Simulation summary

DFT-PBEsol gives Nb1 O4 Zr1 (P-4m2) (remark: doubtful: it includes the strain energy of another functional's geometry) a formation energy per atom of -2.94 eV/atom.